Simulation summary

With r2SCAN, we obtain for wurtzite AlN with Mg on 12.5% of the cation sites and compensating vacancies on 4.17% of the N sites (stress-free, one quasi-random Al42Mg6N46 cell, single domain) (remark: not checked against measurements) an e33 of 1.66 C m⁻², an e31 of -0.58 C m⁻², an e15 of -0.33 C m⁻² and a substrate-clamped piezoelectric coefficient (e31,f) of -1.15 C m⁻².